Simulation summary

- tetragonal CaPd$_{4}$Zn$_{8}$ (I4/mmm): r²SCAN width of the hyperbolic region 0.00 eV, average imaginary part of the interband relative permittivity (800–2500 nm) 29
- BaSeCl (Immm): r2SCAN+rVV10 energy separation between the two highest valence bands 0.00 eV
- tetragonal La$_{2}$Ni$_{3}$PtSi$_{4}$ (P-4m2): r²SCAN La-site V$_{zz}$ 3.03 ×10²¹ V/m², EFG asymmetry parameter η at the La site 0.57, magnitude of C$_{Q}$(La) 15.1 MHz, frequency of the uppermost La NQR line 3.13 MHz
- triclinic C$_{20}$H$_{24}$Mo$_{2}$N$_{2}$O$_{8}$ (P-1): r2SCAN+rVV10 average Bader charge of N -1.34 e, average Bader charge of H 0.06 e, average Bader charge of Mo 1.48 e, average Bader charge of C 0.41 e, average Bader charge of O -1.25 e